Simulation summary

With r²SCAN, we obtain for the bismuth manganese vanadium oxide Bi7MnV8O32 in #1 a calculated band gap of 2.16 eV.